First-principles data

wurtzite AlN, Se_N defect, charge 0, spin 1/2, about Cs symmetry, nucleus: N with 4 Al at 1.86 to 1.90 Å, 1.88 Å from the atom with the most spin, mean of 2 alike by DD-PBE0 on HSE06 geometries -> ¹⁴N Fermi contact hyperfine constant 36.0 MHz, ¹⁴N dipolar HFCC A_dip (A∥ = A_iso + 2A_dip) 2.20 MHz, C_Q(¹⁴N) -0.59 MHz, atomic spin population (Voronoi partitioning) 0.057 electrons
wurtzite GaN, Pt_i defect, charge +1, spin 1/2, about C1 symmetry, nucleus: N with 3 Ga at 1.90 to 2.05 Å and 1 Pt at 1.97 Å, 1.97 Å from the atom with the most spin by HSE06 -> ¹⁴N Fermi contact hyperfine constant 9.77 MHz, ¹⁴N dipolar HFCC A_dip (A∥ = A_iso + 2A_dip) 12.4 MHz, C_Q(¹⁴N) -1.34 MHz, EFG asymmetry parameter η 0.53, atomic spin population (Voronoi partitioning) 0.239 electrons, integrated s spin density inside the atomic PAW sphere 0.006 electrons
hexagonal BN, Al_B-V_N pair, at the measured lattice, charge 0, spin 1/2, about C2 symmetry, nucleus: N with 3 B at 1.44 to 1.45 Å, 3.78 Å from the atom with the most spin, mean of 2 alike by HSE06 -> ¹⁴N Fermi contact hyperfine constant 1.01 MHz, ¹⁴N dipolar HFCC A_dip (A∥ = A_iso + 2A_dip) 0.19 MHz, C_Q(¹⁴N) 0.14 MHz, EFG asymmetry parameter η 0.23, atomic spin population (Voronoi partitioning) 0.002 electrons, site-projected net spin of p character (PAW sphere) 0.001 electrons